First-principles data

Nd4Ti4O9Se5 [P4/mmm]
functional: HSE06
remark: 4f levels left out
computed least direct gap: 1.28 eV

Pd3SnPo [P-6m2]
functional: r2SCAN
energy of formation: -0.32 eV per atom

KGaH4 (potassium tetrahydrogallate) [Pnma]
functional: r2SCAN
scattering efficiency of the strongest Raman line between 1800 and 2800 cm⁻¹: 407.1 10⁻⁹ per cm and steradian

Ba3In2WO9 [P-3m1]
functional: HSE06
energy of formation: -2.38 eV per atom

Hf2N2Se [P63/mmc], temperature: 300
functional: r2SCAN+rVV10
lattice thermal conductivity in its best direction at 300 K by the Boltzmann equation in r2SCAN: 22.68 W/(m K)
lattice thermal conductivity in r2SCAN with dispersion forces at 300 K in the worst direction: 10.08 W/(m K)
ratio of the lattice thermal conductivity in r2SCAN with dispersion forces at 300 K in the best direction to that in the worst: 2.3
mean lattice thermal conductivity with one isotope of each element at 300 K by the Boltzmann equation in r2SCAN: 20.21 W/(m K)
mean width of the phonons, as a share of their frequency, in r2SCAN with dispersion forces at 300 K: 0.6 %
share of the lattice thermal conductivity that is tunnelling between modes at 300 K by the Boltzmann equation in r2SCAN: 1 %

Heusler ScCu2Al
functional: r2SCAN
phonon-limited resistivity at 300 K along the best direction in r2SCAN: 13.55 μΩ cm
ratio of the highest to the lowest resistivity by direction in r2SCAN: 1
phonon-limited resistivity at 77 K by Ziman's formula in r2SCAN: 2.18 μΩ cm
rise of the phonon-limited resistivity with temperature at 300 K: 0.366 % per K
Drude lifetime of the electrons at 300 K in r2SCAN: 13.6 fs
plasma energy in r2SCAN: 5.16 eV

HfTe [P-6m2], element: Te
functional: r2SCAN+rVV10, harmonic
lowest optical phonon at Γ (negative if imaginary) by r2SCAN: 181 cm⁻¹
highest phonon at Γ without the LO shift by r2SCAN: 181 cm⁻¹
lowest phonon among the waves that double the cell (negative if imaginary) by r2SCAN: 68 cm⁻¹
most imaginary phonon (negative, or 0 if there is none) by r2SCAN: 0 cm⁻¹
top of the phonon spectrum by r2SCAN: 198 cm⁻¹
mean phonon frequency by r2SCAN: 135 cm⁻¹

Au2SO3 [R-3]
functional: r2SCAN
computed band gap: 2.13 eV

CaCO3 (calcium carbonate) [Ama2]
functional: HSE06
computed least direct gap: 7.03 eV

HfSnTe4 [Pmn2_1]
functional: r2SCAN+rVV10 with independent particles and r2SCAN+rVV10's gap
electronic permittivity by independent particles: 12.70
spread of the onset of absorption between polarisations: 0.14 eV

MnCl3 (manganic chloride) [R3]
functional: r2SCAN+rVV10
largest atomic moment: 4.36 μB
magnetisation: 0.00 T
lead of parallel spins over the best other order: -2 meV per magnetic atom

SmSCl [Pmmn]
functional: r2SCAN
electronic permittivity: 4.38